Computed values

CaAg5 [F-43m, cubic] by DFT (PBEsol) → direction-averaged Drude plasma frequency 5.474 eV, direction-averaged ρλ 13.34 10⁻¹⁶ Ω m², Poisson's ratio (Hill) 0.366, polycrystalline longitudinal elastic wave velocity vl 3.765 km s⁻¹, S-wave velocity of the polycrystalline material 1.728 km s⁻¹, θD from the mean sound velocity 216.4 K
NbRuMo2 [F-43m, cubic] by DFT (PBEsol) → direction-averaged Drude plasma frequency 5.234 eV, direction-averaged ρλ 8.117 10⁻¹⁶ Ω m², Poisson's ratio (Hill) 0.331, polycrystalline longitudinal elastic wave velocity vl 6.207 km s⁻¹, S-wave velocity of the polycrystalline material 3.120 km s⁻¹, θD from the mean sound velocity 419.2 K
TiVGe [Pmm2, orthorhombic] by DFT (r2SCAN) (remark: doubtful) → direction-averaged Drude plasma frequency 3.485 eV
TaPtCuZn [F-43m, cubic] by DFT (r2SCAN) (remark: doubtful: two programs disagree under PBEsol) → direction-averaged Drude plasma frequency 1.986 eV